Ba3Sr2Pd [Immm], (100) surface, 8.7 Å film | r2SCAN+SOC | electronic DOS in a window of about ±0.2 eV centered on the Fermi energy 0.989 states/eV per atom
Sc<sub>2</sub>RuIr, (110) film, about 9 Å thick, with Ag for the outermost Ir | GGA-PBEsol | electronic DOS in a window of about ±0.2 eV centered on the Fermi energy 0.597 states/eV per atom
CaIr<sub>2</sub>RhAl<sub>4</sub> (10-10) [R-3m], 4.9 Å film | DFT-LDA | electronic DOS in a window of about ±0.2 eV centered on the Fermi energy 0.523 states/eV per atom
Ni<sub>2</sub>ZrGe<sub>2</sub> (100) [I4/mmm], 3.8 Å film | BEEF-vdW | electronic DOS in a window of about ±0.2 eV centered on the Fermi energy 0.809 states/eV per atom
TiCrC (11-20) [R3m], 5.9 Å film | DFT-LDA | electronic DOS in a window of about ±0.2 eV centered on the Fermi energy 0.849 states/eV per atom
CaPt<sub>2</sub>GaSi (100) [P4/nmm], 6.2 Å film | HSE | electronic DOS in a window of about ±0.2 eV centered on the Fermi energy 0.328 states/eV per atom
Pd<sub>6</sub>NiAl<sub>2</sub>, (001) film, about 12 Å thick ({110} on the underlying tetragonal axes), with In for the outermost Al | HSE | electronic DOS in a window of about ±0.2 eV centered on the Fermi energy 0.338 states/eV per atom
RuRh<sub>2</sub>Co (110) [P4/mmm], 7.5 Å film | r²SCAN | electronic DOS in a window of about ±0.2 eV centered on the Fermi energy 1.175 states/eV per atom | spin polarization near E<sub>F</sub> -2.01 % | largest local magnetic moment (spin contribution) 2.196 μB
Y<sub>5</sub>InAl<sub>4</sub> [P4/mmm] | SOGGA | electronic DOS in a window of about ±0.2 eV centered on the Fermi energy 0.382 states/eV per atom
La<sub>2</sub>Pd<sub>2</sub>Sn (100) [P4/mbm], 11.7 Å film | GGA-PBEsol | electronic DOS in a window of about ±0.2 eV centered on the Fermi energy 0.557 states/eV per atom
Zr<sub>4</sub>C<sub>2</sub>O [C2/m] | HSE | electronic DOS in a window of about ±0.2 eV centered on the Fermi energy 0.271 states/eV per atom
Mn<sub>2</sub>AlSi (100) [I4/mmm], 5.6 Å film | HISS | electronic DOS in a window of about ±0.2 eV centered on the Fermi energy 0.211 states/eV per atom | spin polarization near E<sub>F</sub> -3.38 % | largest local magnetic moment (spin contribution) 4.053 μB